Calculated properties

Within r2SCAN+rVV10, a neutral V_Ni center in ScRuNiSi2 [I-4m2, no. 119] (25-atom simulation cell, with respect to the elemental phases) is found to have an E_form of 2.5 eV.